First-principles data

Q: What does PET-OMat-S (machine-learned potential) give for Hf4TaW3Si4 in I-42m, No. 121?
A: The bulk modulus K is 187 GPa.

Q: What does PET-MAD-S 1.6 (machine-learned potential) give for BaMg2Ag2 in I4/mmm, No. 139?
A: The bulk modulus K is 41 GPa.

Q: What does PET-OMat-S (machine-learned potential) give for In2Ga2PSbAsN in Pm, No. 6?
A: The bulk modulus K is 60 GPa.

Task: estimate the HSE06 hybrid DFT result for Mo2Al in Cmcm, No. 63.
Answer: bulk modulus K 219 GPa

Q: What does DFT (PBEsol) give for TiTaGe in P4/nmm, No. 129?
A: The bulk modulus K is 180 GPa.

Task: estimate the HSE06 hybrid DFT result for FeAu2Cu in P4/mmm, No. 123.
Answer: bulk modulus K 131 GPa

Task: estimate the PET-OMat-S (machine-learned potential) result for In2Ga5P3As4 in R3m, No. 160.
Answer: bulk modulus K 60 GPa

Q: What does DFT (PBEsol) give for Pd4Pt2Ge3 in Amm2?
A: The bulk modulus K is 192 GPa.

Task: estimate the MACE-MPA-0 (machine-learned potential) result for TiGeTe4 in P21212.
Answer: bulk modulus K 39 GPa

Q: What does DFT (PBEsol) give for Co2AuSi2 in P4/mbm, No. 127?
A: The bulk modulus K is 218 GPa.

Task: estimate the B3LYP+SOC result for Na2BaSnCl6 in R3, No. 146.
Answer: bulk modulus K 17 GPa

Task: estimate the PET-OMAD-S (machine-learned potential) result for CdSiPAs in I212121.
Answer: bulk modulus K 72 GPa

Task: estimate the SevenNet-l3i5 (machine-learned potential) result for Pb2AlNbO6 in Fm-3m.
Answer: bulk modulus K 169 GPa

Task: estimate the DFT (PBEsol) result for Ba2HfPtO6 in Fm-3m, No. 225.
Answer: bulk modulus K 179 GPa

Task: estimate the DFT (PBEsol) result for cubic double perovskite Sr2AlTaO6 (at 2.5 GPa).
Answer: bulk modulus K 195 GPa

Task: estimate the PET-OMat-S (machine-learned potential) result for W2Nb4C5Si in P3m1, No. 156.
Answer: bulk modulus K 267 GPa

Task: estimate the DFT (PBEsol) result for SrPd7 in Fm-3m, No. 225.
Answer: bulk modulus K 149 GPa

Task: estimate the SevenNet-0 (machine-learned potential) result for LaZrNi2Ge2 in P-3m1, No. 164.
Answer: bulk modulus K 108 GPa

Task: estimate the DFT (PBEsol) result for KLi2AsBr6 in R-3.
Answer: bulk modulus K 13 GPa

Q: What does Stillinger-Weber (force field) give for CdHg3S2Te2 in R3m?
A: The bulk modulus K is 51 GPa.

Q: What does PET-OMAD-S (machine-learned potential) give for RbCdP in P-6m2, No. 187?
A: The bulk modulus K is 30 GPa.

Task: estimate the DFT (PBEsol) result for Nb4TaMo3 in P4/mmm, No. 123.
Answer: bulk modulus K 222 GPa

Q: What does MACE-MPA-0 (machine-learned potential) give for TiAg5 in P4/mmm?
A: The bulk modulus K is 87 GPa.

Q: What does MACE-MPA-0 (machine-learned potential) give for Hf4ZnO2S in P-6m2?
A: The bulk modulus K is 144 GPa.

Q: What does DFT (PBEsol) give for Y2ScN2 in Cm, No. 8?
A: The bulk modulus K is 108 GPa.

Q: What does PET-OMAD-S (machine-learned potential) give for SnGe3SeTe3 in R3m, No. 160?
A: The bulk modulus K is 38 GPa.

Q: What does PET-OMAD-S (machine-learned potential) give for ordered PtS0.5Se0.5 in P-4m2, No. 115?
A: The bulk modulus K is 115 GPa.

Q: What does SevenNet-0 (machine-learned potential) give for Cs2AuCuSe2 in C2/m, No. 12?
A: The bulk modulus K is 13 GPa.

Q: What does DFT (PBEsol) give for SrMg5 in F-43m?
A: The bulk modulus K is 30 GPa.

Q: What does DFT-LDA give for TiRuRhAl in F-43m, No. 216?
A: The bulk modulus K is 243 GPa.

Q: What does PET-OMAD-S (machine-learned potential) give for ordered Ba0.25Sr0.75S in P4/mmm, No. 123?
A: The bulk modulus K is 49 GPa.

Task: estimate the DFT (PBEsol) result for In2TiO5 in Cmcm, No. 63.
Answer: bulk modulus K 163 GPa